First-principles data

| crystal | symmetry | case | functional | remark | result |
|---|---|---|---|---|---|
| tetragonal V₂SbO₆ | P4₂nm | - | r²SCAN | - | calculated gap between filled and empty bands at the mesh's k-points, which can be wider than the band gap (0 if under 0.1 eV) 0.00 eV |
| LaZn3Si2 | P6/mmm | - | RPBE | doubtful: it includes the strain energy of another functional's geometry | energy of formation -0.1 eV/atom |
| orthorhombic HfSn₂SiO₈ | Cmmm | - | revTPSS | - | hole mass (harmonic mean over directions) 1.790 m_e |
| elpasolite Cs₂LiLaCl₆ | Fm3̄m | - | r²SCAN | - | lowest optical phonon at the zone centre (negative if imaginary) 27.04 cm⁻¹ |
| orthorhombic NaVF₅ | Pnma | - | PBE+U | - | largest spin moment on one atom 1.000 μB |
| cubic HfAuAl | F4̄3m | - | optB88-vdW | without LO-TO splitting | top optical phonon 248 cm-1 |
| Y2Ti2O3S3 | P-4m2 | at 7.5 GPa | GGA-PBE | - | calculated band gap 0.0 eV |
| trigonal Al₃P₂As | P3m1 | - | LDA | - | elastic constant C13 42.85 GPa; elastic constant C33 165.3 GPa; elastic constant C44 41.39 GPa; Poisson's ratio (Hill average) 0.263; Vickers hardness (empirical estimate) 7.106 GPa; longitudinal speed of sound in a polycrystal 7.099 km/s |
| tetragonal WTaGe₂Si₂ | P4mm | - | PET-MAD-S 1.6 (machine-learned potential) | - | shear modulus (Hill average) 143.5 GPa; Young's modulus (Hill average) 334.8 GPa; elastic constant C11 289.7 GPa; elastic constant C12 100.5 GPa; elastic constant C13 84.21 GPa; elastic constant C33 400.7 GPa |
| hexagonal WMoS₂Se₂ | P6̄m2 | - | PBE+D3(BJ) | - | elastic constant C13 11.66 GPa; elastic constant C33 65.06 GPa; elastic constant C44 21.76 GPa |
| trigonal Sb₃Al₃N₂As₄ | P3m1 | - | MACE-MPA-0 (machine-learned potential) | - | energy of formation 0.0 eV/atom |
| tetragonal Ag₃Ga₄ | I4/mmm | - | r²SCAN | - | density of states within about 0.2 eV of the Fermi level 0.270 states/eV per atom |